According to PBEsol, the point defect V_Bi^{0} in CaMg2Bi2 [P-3m1, No. 164] (30-atom cell) has an avg. 1NN radial relaxation around the defect (+ outward, − inward) of -0.120 Å and a maximum host-atom displacement of 0.333 Å.

According to PBE, the point defect V_O^{0} (6-fold site) in BaSrNb2O6 [P4/mmm, No. 123] (30-atom cell) has an avg. 1NN radial relaxation around the defect (+ outward, − inward) of -0.018 Å and a maximum host-atom displacement of 0.067 Å.

According to PBEsol, the point defect V_Li^{0} in LiHS (lithium hydrosulfide) [Ama2, No. 40] (48-atom cell) has an avg. 1NN radial relaxation around the defect (+ outward, − inward) of -0.249 Å and a maximum host-atom displacement of 1.662 Å.

At the r2SCAN level, the point defect In_Ga^{0} (site 1 of 2) in ordered In0.4Ga0.6Sb [C2, No. 5] (30-atom cell) shows an avg. 1NN radial relaxation around the defect (+ outward, − inward) of 0.135 Å and a maximum host-atom displacement of 0.142 Å.

According to r2SCAN, the point defect V_Nb^{0} in Nb2MoSi6 [C222, No. 21] (36-atom cell) has an avg. 1NN radial relaxation around the defect (+ outward, − inward) of -0.088 Å and a maximum host-atom displacement of 0.168 Å.

At the LDA level, the point defect V_Cd^{0} in Cu2CdO4 [I4_1/amd, No. 141] (28-atom cell) shows an avg. 1NN radial relaxation around the defect (+ outward, − inward) of 0.084 Å and a maximum host-atom displacement of 0.105 Å.

According to r2SCAN+D3(BJ), the point defect V_S^{0} (site 1 of 6) in PdTaNbS6 [Cm, No. 8] (27-atom cell) has an avg. 1NN radial relaxation around the defect (+ outward, − inward) of 0.125 Å and a maximum host-atom displacement of 0.294 Å.

At the r2SCAN level, the point defect V_Ge^{0} (site 2 of 8) in SiGe2 [P3m1, No. 156] (36-atom cell) shows an avg. 1NN radial relaxation around the defect (+ outward, − inward) of -0.239 Å and a maximum host-atom displacement of 0.295 Å.

At the PBE level, the point defect V_N^{0} (site 5 of 6) in Ga2AlN3 [P3m1, No. 156] (36-atom cell) shows an avg. 1NN radial relaxation around the defect (+ outward, − inward) of -0.076 Å and a maximum host-atom displacement of 0.089 Å.

According to PBEsol, a neutral Si vacancy (site 2 of 2) in GeSi3O8 [C2/m] (36-atom cell) has an avg. 1NN radial relaxation around the defect (+ outward, − inward) of 0.108 Å and a maximum host-atom displacement of 0.141 Å.

According to PBEsol, the point defect Sb_Ga^{0} in GaAl2As2Sb [P3m1, No. 156] (24-atom cell) has an avg. 1NN radial relaxation around the defect (+ outward, − inward) of 0.228 Å and a maximum host-atom displacement of 0.244 Å.

At the PBE+D3(BJ) level, the point defect V_Hf^{0} (site 3 of 3) in Hf3Ti2Se6Te4 [P3m1, No. 156] (45-atom cell) shows an avg. 1NN radial relaxation around the defect (+ outward, − inward) of 0.262 Å and a maximum host-atom displacement of 0.741 Å.

According to r2SCAN, the point defect V_Ge^{0} (next to 2 Ge and 2 Si) in ordered Si0.5Ge0.5 [I-4m2, No. 119] (30-atom cell) has an avg. 1NN radial relaxation around the defect (+ outward, − inward) of -0.318 Å and a maximum host-atom displacement of 0.456 Å.

According to r2SCAN, a neutral Ti vacancy in cubic SrTiO3 [Pm-3m] (35-atom cell) has an avg. 1NN radial relaxation around the defect (+ outward, − inward) of 0.164 Å and a maximum host-atom displacement of 0.294 Å.

According to PBEsol, a neutral N vacancy (next to 3 Ga and 1 Sc) in ScGaN2 [P3m1] (36-atom cell) has an avg. 1NN radial relaxation around the defect (+ outward, − inward) of -0.023 Å and a maximum host-atom displacement of 0.148 Å.

According to PBE, the point defect V_Ga^{0} (site 1 of 2) in ScGa2AlO6 [R3, No. 146] (40-atom cell) has an avg. 1NN radial relaxation around the defect (+ outward, − inward) of 0.187 Å and a maximum host-atom displacement of 0.266 Å.